DFT results

Ag₆InSn in Cmme, 2 + 2 superlattice; PET-OMat-S (machine-learned potential); bulk modulus: 71 GPa
Ir₂Pb₃ in P3̄m1; GGA-PBEsol; bulk modulus: 116 GPa
TaFe₂Ni₂Zn in P4̄m2, 2 + 2 superlattice; MACE-MPA-0 (machine-learned potential); bulk modulus: 179 GPa
CuRu₄ in C2/m; PET-OMAD-S (machine-learned potential); bulk modulus: 257 GPa
Nb₅Cu in Cmmm; PET-MAD-S 1.6 (machine-learned potential); bulk modulus: 143 GPa
TaNi2Al in Fm-3m; EAM (force field); bulk modulus: 128 GPa
CsRbMg2Sb2 in P4mm; PET-OMAD-S (machine-learned potential); bulk modulus: 20 GPa
TaTiSi in P4/mbm, 1 + 1 superlattice; PET-MAD-S 1.6 (machine-learned potential); bulk modulus: 156 GPa
Ir₂SiGeP₂ in Pm, 1 + 1 superlattice; PET-OMAD-S (machine-learned potential); bulk modulus: 183 GPa
zinc-blende SiGe; r2SCAN meta-GGA; bulk modulus: 85 GPa
Nb₆InSn in P4̄m2, 2 + 2 superlattice; SevenNet-l3i5 (machine-learned potential); bulk modulus: 157 GPa
CsKTlGaPb2 in Pmm2, 1 + 1 superlattice; PET-OMat-S (machine-learned potential); bulk modulus: 15 GPa
PdGa in Pm-3m; HSE06 hybrid DFT; bulk modulus: 146 GPa
Zr₈MnNi in C2/m, 1 + 1 superlattice; MACE-MPA-0 (machine-learned potential); bulk modulus: 97 GPa
LaPd2SbP in P4/nmm; PET-OMat-S (machine-learned potential); bulk modulus: 103 GPa
SnGeO4 in P-421m, 2 + 2 superlattice; rigid-ion Morse (force field); bulk modulus: 244 GPa